Computed values

formula  system  functional  remark  oxygen-17 quadrupolar coupling C_Q [MHz]  EFG tensor asymmetry
amorphous form of InGaZnO₄  O atom (bonded to 1 In, 1 Ga and 1 Zn; to 1 In and 2 Ga without the defect; 1.50 Å from the defect) at interstitial H (charge -1; as a hydroxyl; nearest metals Ga at 2.2 Å, Ga at 2.5 Å, Ga at 2.7 Å, Zn at 2.8 Å and In at 3.0 Å)  r2SCAN  such values missed their lab check; a learned potential made the glass; metals trap two of the electrons, and in HSE06 such forms are almost never as stable as charge +1; includes a lasting rearrangement of the glass  3.58  0.49